First-principles data

At the VASP (PBE) level, Au/Pd(100) (T = 290 K, F = 0.003 ML/s) shows a surface diffusion barrier on terraces of 0.601 eV, an energy barrier for descending a step of 0.497 eV, a decimal logarithm of the island density per square centimetre of 12.63, a fraction of the seed layer still exposed at 1 ML of 3.18 % and a fraction of atoms intermixed into the seed by exchange of 0.0 %.

At the DFT (PBE) level, Rh(100) homoepitaxy at 630 K and a deposition rate of 0.5 ML/s shows a surface diffusion barrier on terraces of 0.912 eV and an energy barrier for descending a step of 1.21 eV.

According to DFT (PBE), Pd/Rh(100) (T = 340 K, F = 0.001 ML/s) has a surface diffusion barrier on terraces of 0.725 eV.

According to VASP (PBE), Cu on Rh(100), at 300 K and 0.01 ML/s has a surface diffusion barrier on terraces of 0.561 eV, an energy barrier for descending a step of 0.402 eV, a decimal logarithm of the island density per square centimetre of 12.83, a fraction of the seed layer still exposed at 1 ML of 7.69 % and a fraction of atoms intermixed into the seed by exchange of 0.0 %.

According to VASP (PBE), Cu(100) homoepitaxy at 400 K and a deposition rate of 4 ML/s has a surface diffusion barrier on terraces of 0.547 eV, a decimal logarithm of the island density per square centimetre of 12.70, a fraction of the seed layer still exposed at 1 ML of 27.6 % and a fraction of atoms intermixed into the seed by exchange of 0.0 %.

At the DFT (PBE) level, Pd on Pd(100), at 310 K and 0.001 ML/s shows a surface diffusion barrier on terraces of 0.730 eV and an energy barrier for descending a step of 0.856 eV.

According to VASP (PBE), Ag/Ag(100) (ε = +2%, T = 300 K, F = 1 ML/s) has a surface diffusion barrier on terraces of 0.470 eV, an energy barrier for descending a step of 0.600 eV, a decimal logarithm of the island density per square centimetre of 12.59, a fraction of the seed layer still exposed at 1 ML of 30.1 % and a fraction of atoms intermixed into the seed by exchange of 0.0 %.

According to VASP (PBE), Ag/Pd(100) (T = 330 K, F = 0.5 ML/s) has a surface diffusion barrier on terraces of 0.474 eV, an energy barrier for descending a step of 0.469 eV, a decimal logarithm of the island density per square centimetre of 12.43, a fraction of the seed layer still exposed at 1 ML of 14.4 % and a fraction of atoms intermixed into the seed by exchange of 0.0 %.